Compound; Symmetry; System; Method; Result; expt.
3R-RhCuO₂; -; -; r2SCAN with the gap of HSE06, with independent particles; "film's extinction coefficient k at 248 nm 1.51; film's refractive index n at 248 nm 2.93"; -
InNiNb₆; Pm3̄; -; r²SCAN; "largest atomic moment 0.50 μB; magnetisation 0.15 T; size of the spin polarisation at Fermi level 2 %"; -
InAl2Sb3; Cmc21; -; HSE; "calculated least direct gap 1.36 eV; calculated band gap with spin-orbit coupling 1.11 eV"; -
Rh₅FeMg₄; P4/mmm; (110) slab; r²SCAN; work function 4.3 eV; -
ScGeAsTe₄; Pnma; temperature: 900, bands: hse06, carriers: holes, doping: 19; AMSET without the carriers' screening of phonons (r2SCAN's bands fitted to HSE06's, with spin-orbit coupling); "rate at which polar phonons scatter holes in the pure crystal at 900 K 88.6 per ps; Seebeck coefficient with 10¹⁹ holes per cm³ at 900 K by AMSET 257 μV/K"; -
TaMo2N; P4/nmm; -; r²SCAN; magnetic moment 0.0 μB/atom; -
Cu₂YSi₂; I4/mmm; (112) slab; r²SCAN; work function 4.4 eV; -
Zr₂ScC₃; Immm; spin-orbit: if heavy; r²SCAN; "phonon-limited resistivity at 300 K along the best direction in r2SCAN, with any correction for spin-orbit coupling 8.31 μΩ cm; ratio of the highest to the lowest resistivity by direction in r2SCAN, with any correction for spin-orbit coupling 1.44; phonon-limited resistivity at 77 K by Ziman's formula in r2SCAN, with any correction for spin-orbit coupling 0.39 μΩ cm; rise of the phonon-limited resistivity with temperature at 300 K 0.513 % per K; Drude lifetime of the electrons at 300 K in r2SCAN, with any correction for spin-orbit coupling 18.7 fs; plasma energy in r2SCAN, with any correction for spin-orbit coupling 5.14 eV"; -
SnLi₂O₃; C2/m; -; r2SCAN+rVV10; "density 5.09 g/cm³; energy above competing phases 5 meV/atom; cohesive energy 4.65 eV/atom"; SnLi2O3 (β, C2/c): density = 4.98 g/cm³ (single crystal, X-ray density, X-ray diffraction)
Al₂MgSiN₄; I4̄2m; -; DD-r2SCANH; excess of the least direct gap over the band gap by DD-r2SCANH 0.21 eV; -
InNi₃Ge₂; P6/mmm; -; r²SCAN; "shear modulus 67 GPa; Young's modulus 175 GPa"; -
BSb₃N; P321; -; r²SCAN; "density 5.64 g/cm³; energy above competing phases 23 meV/atom; cohesive energy 4.25 eV/atom; states at Fermi level 0.21 per eV per atom"; -
Hg₂Mg₂Te₃I₂; P4̄m2; -; r2SCAN+rVV10; "shear modulus 9 GPa; Young's modulus 25 GPa"; -
Ga4GeSi2As6Se3; C2; -; r²SCAN; magnetic moment 0.0 μB/atom; -
Hg₃Mg₅; P6₃/mcm; -; r²SCAN; formation energy -0.2 eV/atom; formation enthalpy = -217 kJ/mol for Hg3Mg5 (298 K, Knudsen effusion mass spectrometry)
Ba2Hf7O16; R-3; -; r²SCAN; bulk modulus 197 GPa; -